{"compound": "the gas-phase dissociative electron attachment e⁻ + SiMe(NH2) → Si(NH2) + CH3⁻", "method": "PBE0-D3(BJ)//ωB97X-D3(BJ)", "remark": "not checked against measurements", "thermodynamic energy threshold E_thr at 0 K [eV]": 3.09}
{"compound": "an O vacancy near the interface of amorphous HfO2 on monolayer WS2", "system": "1.1 Å into the amorphous HfO2 from interface 1, at a site bonded to 2 Hf", "method": "HSE06+D3(BJ)", "remark": "one site in one model; one charge is only metastable; the defect moves or rebonds away from this site; a lower structure may be missing; this method missed its lab check", "Et − EV (+2/+1, ML WS2) [eV]": 3.50, "transition level below conduction band of monolayer WS2 (+2/+1) [eV]": -1.43, "Et − Ev (+2/+1), a-HfO2 [eV]": 4.76, "E_CBM(a-HfO2) − ε(+2/+1) [eV]": 0.79}
{"compound": "gaseous IrCl3Br", "system": "name: bromotrichloroiridium", "method": "CCSD(T)//ωB97X-D3(BJ)", "remark": "not checked against measurements", "negative-ion vertical detachment energy [eV]": 4.69}
{"compound": "gas-phase ion-pair formation e⁻ + Ir(EtCp) → Ir⁻ + EtCp⁺ + e⁻", "method": "CCSD(T)//ωB97X-D3(BJ)", "remark": "not checked against measurements; some of this molecule's thresholds have a large triples correction; a ground state's spin is unsure", "thermodynamic energy threshold E_thr at 0 K [eV]": 9.45}
{"compound": "gaseous As(OMe)", "system": "name: methoxoarsenic", "method": "B2GP-PLYP-D3(BJ)//ωB97X-D3(BJ)", "remark": "the singlet is spin-contaminated, so the true gap is probably about twice this", "electronic energy difference (singlet minus triplet) [eV]": 0.30}
{"compound": "HCN/Ru(10-11) adsorption system", "method": "detailed balance with unit sticking on r2SCAN+rVV10//rev-vdW-DF2", "remark": "the same calculation in rev-vdW-DF2 missed its lab check on binding energies", "log10 of the rate constant for desorption in s⁻¹ at 200 °C": -11.1, "log10 of the rate constant for desorption in s⁻¹ at 300 °C": -6.2, "log10 of the rate constant for desorption in s⁻¹ at 400 °C": -2.8}
{"compound": "HF/Rh(111) adsorption system", "method": "detailed balance with unit sticking on rev-vdW-DF2", "remark": "this method missed its lab check on binding energies", "log10 of the rate constant for desorption in s⁻¹ at 200 °C": 11.6, "log10 of the rate constant for desorption in s⁻¹ at 300 °C": 11.9, "log10 of the rate constant for desorption in s⁻¹ at 400 °C": 12.0}
{"compound": "added K atom in a-Si4O5N2", "system": "Fermi level at the middle of the band gap", "method": "DD-PBE0 on r2SCAN geometries", "remark": "not checked against measurements; a learned potential made the glass", "most stable charge state [e]": 1}
{"compound": "dissociation of adsorbed cyclo[C(CH2CH3)(SiI2)CHCHCHCH] into cyclo[C(CH2CH3)(SiI)CHCHCHCH]* and I* on Ni/Si-terminated NiSi(111)", "method": "optB88-vdW//rev-vdW-DF2", "remark": "the same calculation in rev-vdW-DF2 missed its lab check", "activation barrier relative to the adsorbed reactant [eV]": 0.11}
{"compound": "NHNH adsorbed on Cu(111)", "method": "rev-vdW-DF2", "smallest bond length between N of the adsorbate and Cu of the surface [Å]": 1.96, "internal N-H bond length of the adsorbate [Å]": 1.03, "internal N-N bond length of the adsorbate [Å]": 1.36}
{"compound": "polar orthorhombic (Pca21) Hf0.5Zr0.5O2 with Ce on 6.25% of the cation sites", "system": "(111) film at +2% biaxial strain, one quasi-random Hf15Zr15Ce2O64 cell, single domain, axis 1 the long one and 3 along the polarization as counted from fluorite", "method": "r2SCAN", "remark": "not checked against measurements", "stiffness tensor element c44 [GPa]": 80, "stiffness tensor element c55 [GPa]": 59, "stiffness tensor element c66 [GPa]": 101}
{"compound": "a-InGaZnO4 (cooling rate 270 K/ps)", "system": "O atom (bonded to 1 In, 1 Ga and 1 Zn; 3.67 Å from the defect) at an O vacancy holding one H (charge +1; as H on metal; the missing O was bonded to 2 In and 2 Zn; nearest metals In at 1.9 Å, In at 2.4 Å, Zn at 2.8 Å, Zn at 2.8 Å and Zn at 3.0 Å)", "method": "LAK on r2SCAN geometries", "remark": "such values missed their lab check; a learned potential made the glass", "C_Q (e²qQ/h) of ¹⁷O [MHz]": 4.60}
{"compound": "amorphous In-Ga-Zn oxide (In:Ga:Zn = 4:1:1)", "system": "O atom (bonded to 3 In; 2.52 Å from the defect) at an O vacancy holding one H (charge -1; as H on metal; the missing O was bonded to 4 In; nearest metals In at 1.8 Å, In at 2.0 Å, In at 2.6 Å, In at 2.8 Å and In at 3.4 Å)", "method": "r2SCAN", "remark": "not checked against measurements; a learned potential made the glass; it may ionize in a larger cell; metals trap two of the electrons, and in HSE06 such forms are almost never as stable as charge +1; without the cell's charged background, about 0.2 eV higher per unit of positive charge; with the core hole its sign may differ", "O 1s binding energy shift without final-state effects, relative to the O average in the defect-free film [eV]": -0.54, "initial-state O 1s core-level binding energy shift relative to the same atom in the defect-free structure [eV]": -0.08}
{"compound": "dissociative electron attachment to gas-phase MoOCl(OH) yielding MoCl(OH)⁻ + O", "method": "PBE0-D3(BJ)//ωB97X-D3(BJ)", "remark": "not checked against measurements", "thermodynamic energy threshold E_thr at 0 K [eV]": 5.00}
{"compound": "rupture of the Si–Si bond in Si(SiH3)F2-SiH3 (a cluster representing silicon) by hydrolysis in aqueous medium with HF as promoter", "system": "explicit solvation by 3 further H2O, 1 mol dm⁻³ etchant, by an associative mechanism", "method": "PBE0-D3(BJ)/SMD//B3LYP-D4", "remark": "this method missed its lab check", "ΔG‡ at 25 °C (maximum rise in G from the reactants or any prior minimum) [kJ/mol]": 95.4, "log10 of the Eyring rate constant per bond (s⁻¹) at 25 °C and 1 M etchant": -3.9}
{"compound": "isolated neutral Tc–La atom pair", "system": "lowest-energy electronic solution found, vs. two non-interacting atoms", "method": "scalar-relativistic r2SCAN", "remark": "not checked against measurements", "V(r = 0.8 Å) [eV]": 646.4, "V(r = 0.9 Å) [eV]": 406.5, "V(r = 1 Å) [eV]": 253.4}
{"compound": "α-cristobalite SiO2(101) surface with a coverage of 4.9 Cl/nm²", "system": "etch step (*O)3SiCl + HF(g) + NH3(g) → (*O)3SiF + HCl(g) + NH3(g) (HF replacing Cl, with NH3 as the proton's relay), lateral cell size: 1.63 nm²", "method": "r2SCAN+rVV10", "E_HOMO (slab, before reaction, vs. vacuum) [eV]": -8.57, "lowest unoccupied level of the slab relative to the vacuum level before reaction [eV]": -1.77, "slab HOMO energy vs. vacuum after reaction, with any gas-phase product removed [eV]": -8.61, "bottom of the slab's unoccupied states relative to vacuum at the end of the step, with any evolved gas removed [eV]": -1.82}
{"compound": "bare α-Al2O3(0001)", "system": "N atom (bonded to 2 C and Zr) of intact adsorbed ZrCp(NMe2)3, coverage 0.73 per nm²", "method": "r2SCAN+rVV10", "remark": "partly dissociated, with a bond stretched by over 18%; at best metastable, as a reacted form is lower", "smallest bonded N–C distance [Å]": 1.44, "distance from N to its farthest bonded C neighbor [Å]": 1.45, "d_N-Zr [Å]": 2.03, "height above the topmost non-hydrogen atom of the adsorbate-free surface [Å]": 2.9}
{"compound": "orthorhombic (Pca2_1) Hf0.5Zr0.5O2(001) ferroelectric capacitor with Mo(110) electrodes at zero bias", "system": "8-cation-plane ordered alloy film, Mo (bcc) strained to match, abrupt contacts, down-polarized single-domain state, P vs. cubic fluorite, top contact with 1/2 added F per terminal cation", "method": "RPBE on r2SCAN+rVV10 geometries", "remark": "not checked against measurements; includes any change in the interface's reconstruction", "energy change from the stoichiometric interface (relative to F2 at 0 K, uncorrected) [eV per F added]": -3.55}
{"compound": "elementary step MoO2Br2* + Zn* ⟶ MoO2Br* + ZnBr* on Zn-precovered Mo(110) at 14.3 Zn per nm²", "system": "periodic surface cell of 1.12 square nanometres", "method": "r2SCAN+rVV10//rev-vdW-DF2", "remark": "the same calculation in rev-vdW-DF2 missed its lab check on clean surfaces' barriers; the barrier may be too low, as DFT didn't follow the whole path; DFT didn't follow the whole path", "Ea relative to separately adsorbed reactants [eV]": 0.45}
{"compound": "Si-Si oxidation step for SiGe in aqueous H2O2 (cluster model: SiH2(OH)-Si(SiH3)2GeH3)", "system": "explicit solvation by 3 extra waters, 1 molar etchant, oxidation in more than one elementary step", "method": "r2SCAN-D4/SMD//B3LYP-D4", "remark": "this method missed its lab check; the change with temperature is unreliable", "log10 of the Eyring rate constant per bond (s⁻¹) at 80 °C and 1 M etchant": 2.1}
{"compound": "bixbyite indium(III) oxide", "system": "point defect Si(O)", "method": "HSE06", "remark": "may be too deep; a charge may not be stable; the host's gap may be too narrow; a less sure level", "transition level (5+/4+) above Ev [eV]": 1.82, "transition level (5+/4+) below Ec [eV]": 0.79}
{"compound": "β-Si3N4(0001) covered with NH2 (6.0 nm⁻²) and NH (6.0 nm⁻²)", "system": "band of the symmetric N-H stretch of NH2 bonded to Si (2 modes per cell) at the reacting site after the step N-H* + Hf(NMe2)4 → N-Hf(NMe2)3* + HNMe2, slab model with a cell area of 1.5 nm²", "method": "r2SCAN+rVV10", "remark": "such values missed their lab check in r2SCAN+rVV10; the product may have lower forms", "position of the band's lowest-lying mode in the harmonic approximation [cm-1]": 3482, "highest harmonic frequency in the band [cm-1]": 3503}
{"compound": "the gas-phase dissociative electron attachment e⁻ + TaCl2(OEt) → TaCl(OEt)⁻ + Cl", "method": "ωB97M-V//ωB97X-D3(BJ)", "remark": "not checked against measurements; spin-contaminated; a ground state's spin is unsure", "thermodynamic energy threshold E_thr at 0 K [eV]": 3.88}